Compound	System	Theory	Remark	Average As-host bond distance d_avg (surface atomic layer) [Å]
H-covered C(111) diamond	neutral As atom on C's site, 0.88 nm² surface cell	r²SCAN+rVV10	a carrier lies partly on the slab's underside; includes a rearrangement of the surface	1.89